GaN (gallium nitride), Be_Ga-As_N complex, ground-state configuration in each charge state / DD-r2SCAN (remark: not checked against measurements) / transition level above valence band (0/-1): 1.66 eV / pressure coefficient of the transition level's height above the valence band (0/-1): 7 meV/GPa / pressure coefficient of the transition level's depth below the conduction band (0/-1): 31 meV/GPa
fluorinated anatase TiO2(101), with 5.2 terminal F and 5.2 bridging F per nm², after adsorbing 5.2 HF per nm², simulation cell with a 1.16 nm² cross-section parallel to the surface / HSE06//r2SCAN+rVV10 (remark: a rebuilt layer, which a real surface needn't reach) / shift of the vacuum level from the unmodified surface (against the potential deep in the slab): -0.47 eV
monoclinic zirconium dioxide, Hf_Zr-Ge_Zr complex, charge -2, atom: Ge with 3 O at 1.94 to 2.03 Å, part of the defect / PBEsol ΔSCF on r2SCAN geometries (remark: such values missed their lab check) / core-level Ge 2p binding-energy shift (relative to Ge on Zr's site at charge 0): -1.98 eV
monoclinic HfO2 (P21/c), F on O's site next to In on Hf's site, charge +1, spin 1/2, on the O site with 3 Hf at a mean 2.08 Å, about C1 symmetry, nucleus: F with 2 Hf at 2.13 to 2.15 Å and 1 In at 2.38 Å, part of the defect, 2.8 Å from the atom with the most spin / HSE06 / net spin on the atom (in its Voronoi cell): 0.000 electrons / net p spin on the atom (in its PAW sphere): 0.001 electrons